DFT results

crystal & space group & case & theory & remark & result \\
\hline
2-atom iridium cluster on the (0001) surface of ruthenium & - & prior to any reaction with the substrate & r²SCAN+rVV10 & this method missed its lab check & energy of the heaped or upright form less the flat-lying form 2.91 eV \\
atomic Cl on GaN(0001) with a 3:1 mix of OH and H$_{2}$O on the top-layer Ga atoms & - & 0.95 adsorbates per nm² & HSE06-D3//r²SCAN+rVV10 & not checked against measurements; the slab has an unscreened polarization field; the surface is metastable, as it has a lower form & adsorption energy (negative if bound) -0.76 eV; adsorption energy (against half a free Cl2 molecule) 0.56 eV \\
gaseous AlMe2(NH2) & - & name: amidodimethylaluminium & binary-encounter-Bethe (BEB) theory on Hartree-Fock orbitals with an ωB97M-V threshold & not checked against measurements & electron-impact ionization rate coefficient (Maxwellian electrons, kT = 2 eV) 3.5e-16 m³/s; electron-impact ionization rate coefficient (Maxwellian electrons, kT = 3 eV) 2.7e-15 m³/s; electron-impact ionization rate coefficient (Maxwellian electrons, kT = 5 eV) 1.7e-14 m³/s; electron-impact ionization rate coefficient (Maxwellian electrons, kT = 10 eV) 8.6e-14 m³/s \\
β-Si$_{3}$N$_{4}$ & P6$_{3}$/m, No. 176 & O-on-N substitution, -2 charge state, spin-1/2, at the N site with 3 Si neighbors at an average distance of 1.74 Å, near-C1 symmetry & r²SCAN on HSE06 geometries & this charge is never the stable one & net spin on all the N atoms 0.27 electrons; net spin on all the O atoms 0.05 electrons; net spin on all the Si atoms 0.68 electrons \\
Co(CO)$_{2}$(ads) → Co(CO)(ads) + CO(ads) on Co(0001) & - & - & RPBE//rev-vdW-DF2 & this method puts whole depositions too far uphill & reaction energy (each species adsorbed separately) 0.16 eV \\
Si(100)-(2×1):F with one F per dimer atom & - & etch step (*Si)2(*SiF)Si• + CH3Cl(g) → (*Si)2(*SiF)SiCl + CH3(g) (the dangling bond taking Cl from CH3Cl), simulation box with 1.18 nm² in-plane area & RPBE//r²SCAN+rVV10 & r2SCAN+rVV10 missed its lab check on barriers; semilocal DFT tends to lower or remove radicals' barriers & activation barrier (from the adsorbed state) 0.06 eV; transition-state energy (relative to the separated reactants) 0.29 eV; reverse barrier (from the adsorbed products) 0.43 eV; overall barrier (largest rise from any state to a later one, desorption included) 0.29 eV \\
gas-phase dissociative ionization e⁻ + 1-C4F8 → CF3CF2CFCF⁺ (rearranged) + F + 2 e⁻ & - & parent molecule: octafluoro-1-butene & ωB97M-V//ωB97X-D3(BJ) & - & thermochemical threshold energy at 0 K 12.89 eV \\
lanthanum-doped Al$_{0.83}$Sc$_{0.17}$N, rocksalt phase, doping level 2.08% of cation sites & - & fully relaxed, single Al$_{39}$Sc$_{8}$LaN$_{48}$ SQS & r²SCAN & not checked against measurements & lattice constant a 4.173 Å \\
Co substituting for Al at the Σ3 (111)[1$\bar{1}$0] symmetric tilt grain boundary in RhAl with the CsCl structure & - & one impurity atom per 0.61 nm² & GGA-PBEsol & not checked against measurements; the fracture surfaces are metastable & Rice-Wang change in the work of separation per solute atom (negative if embrittling) (solute at its most stable site on either fracture surface) -0.06 eV \\
a vacancy of O at the 180° domain wall on (010) in polar orthorhombic (Pca21) HfO2 & - & with the tetragonal pattern reversed and the polar layers in register, which is locally Pbca, charge 0, defect at (0.25, 0.25, 0.25) of the non-polar parent's cell, 4-fold O site, one defect per 53 Å² of wall & r²SCAN on r²SCAN+rVV10 geometries & not checked against measurements & binding energy to the wall (positive if they attract) 0.006 eV; size of its energy difference between the two domains 0.001 eV \\
clean Rh(111) surface & - & surface Rh atom (bonded to 9 Rh, and to Cl and Al of the adsorbate; 0.1 Å above the adsorbate-free surface's top heavy atom; one of 2 alike) beside reacted AlCl3 (split into AlCl2 (on Rh) and Cl (on Rh)), adsorbate coverage of 1.01 per nm² & r²SCAN on r²SCAN+rVV10 geometries & other products may be lower & Bader charge of Rh (ground state) -0.26 e; Bader charge of Rh (with the core hole, counting its charge) -0.30 e; range of the initial-state Rh 3d5/2 shifts over the like atoms (highest less lowest) 0.17 eV \\
C & Fd$\bar{3}$m, No. 227 & substitutional S solute on the C site at a coherent (111) twin boundary, in the q = 0 charge state & r²SCAN & not checked against measurements & segregation energy (on the site nearest the fault plane, negative if bound) -0.406 eV; change in the fault energy per 1% of sites (estimated for a dilute random solution) 15.2 mJ/m² \\
methylated amorphous SiO$_{2}$ with 2.8 × 10¹⁴ Si-CH$_{3}$/cm² and 1.4 × 10¹⁴ OH/cm² (SiOCH model) & - & reaction OH* + Hhfac → hfac* + H2O (Hhfac = hexafluoroacetylacetone (enol)), 1.45 nm² of surface per supercell & r²SCAN+rVV10 & this method missed its lab check on barriers; one patch of a glass that a learned potential made; the slab may have a lower form & activation barrier (from the adsorbed state) 1.11 eV; transition-state energy (relative to the separated reactants) 0.25 eV \\
amorphous In-Ga-Zn-O (In:Ga:Zn = 2:1:1) & - & In atom (bonded to 6 O; 2.71 Å from the defect) at interstitial H (charge -1; as H on metal; nearest metals In at 1.8 Å, Ga at 2.6 Å, Zn at 2.7 Å, Zn at 2.7 Å and In at 2.7 Å) & LAK on r²SCAN geometries & such values missed their lab check, which had only other elements; a learned potential made the glass; usually not the lowest form at this charge; includes a lasting rearrangement of the glass & quadrupole coupling C_Q of ¹¹⁵In -178 MHz \\
amorphous Ga-Zn oxide (Ga:Zn = 1:1) & - & O atom (bonded to 1 Ga and 3 Zn; 2.98 Å from the defect) at an O vacancy holding one H (charge +1; as H on metal; the missing O was bonded to 3 Ga; nearest metals Ga at 1.7 Å, Ga at 2.0 Å, Ga at 2.7 Å, Zn at 3.2 Å and Zn at 3.2 Å) & r²SCAN & such values missed their lab check; a learned potential made the glass & quadrupole coupling C_Q of ¹⁷O 2.39 MHz; field-gradient asymmetry η 0.61 \\
CH$_{3}$ adsorbed on Al-terminated theta-CuAl$_{2}$(001) & - & - & r²SCAN+rVV10//rev-vdW-DF2 & the same calculation in rev-vdW-DF2 missed its lab check & adsorption energy (negative if bound) -2.11 eV; formation energy (against CH4(g) and H2(g)) 0.24 eV \\
O⁻ formation from gaseous PO$_{2}$Cl by electron-induced ion-pair dissociation, leaving POCl⁺ & - & - & ωB97M-V//ωB97X-D3(BJ) & not checked against measurements & thermochemical threshold energy at 0 K 14.35 eV \\
InN & P6$_{3}$mc, No. 186 & Te substituting for N at the I2 intrinsic stacking fault on (0001), in the q = +1 charge state & PBEsol on r²SCAN geometries & not checked against measurements & segregation energy (on the site nearest the fault plane, negative if bound, from the side of the polar fault on which the guest's energy is lower) -0.057 eV \\
an isolated pair of neutral Be and W atoms & - & lowest electronic state found, relative to the separate atoms & scalar-relativistic ωB97M-V & not checked against measurements & interaction energy (0.45 Å apart) 649.6 eV; interaction energy (0.5 Å apart) 474.0 eV; interaction energy (0.6 Å apart) 267.4 eV \\
one Ag atom on a substrate-free 1T-PtS$_{2}$ single layer with an isolated S vacancy in the upper atomic plane of S & - & - & RPBE on r²SCAN+rVV10 geometries & not checked against measurements & barrier to pass through the sheet from where it lands (from above) 2.75 eV; barrier to pass through the sheet from where it lands (from below) 2.15 eV \\
amorphous In-Ga-Zn oxide (In:Ga:Zn = 5:1:3) & - & Zn atom (bonded to 4 O and 1 H; to 4 O without the defect; 1.94 Å from the defect) at interstitial H (charge -1; as H on metal; nearest metals Zn at 1.7 Å, Zn at 1.8 Å, Zn at 1.9 Å, In at 3.3 Å and In at 3.3 Å) & LAK on r²SCAN geometries & such values missed their lab check; a learned potential made the glass; usually not the lowest form at this charge & quadrupole coupling C_Q of ⁶⁷Zn 12.7 MHz \\
one Br atom on substrate-free graphene with a hexagonal six-vacancy cluster and O_C substitutions at its 6 rim sites & - & - & RPBE-D3(0) on r²SCAN+rVV10 geometries & r2SCAN+rVV10 missed the one such barrier measured; the atom probably desorbs more easily than it passes; partly strain, at r2SCAN+rVV10's lattice constant & barrier to pass through the sheet from where it lands 1.58 eV \\
bare W(110) surface & - & ordered monolayer of the thiol C6H5F9S (R-SH → RS* + ½ H2, R = 1H,1H,2H,2H-perfluorohexyl), molecular coverage 3.54 nm⁻², 1 per periodic cell & rev-vdW-DF2 & not checked against measurements & reaction energy per molecule (from the uncoated surface and the gas, negative if favourable) -2.74 eV; reaction energy per area (from the uncoated surface and the gas, negative if favourable) -9.7 eV/nm²; work function of the uncoated surface 5.11 eV \\
amorphous oxide of In and Ga in the atomic ratio 3:1 & - & O atom (bonded to 4 In at 2.07 to 2.30 Å), non-defective cell, melt-quench realization 1 & LAK on r²SCAN geometries & such values missed their lab check; a learned potential made the glass & quadrupole coupling C_Q of ¹⁷O 3.16 MHz \\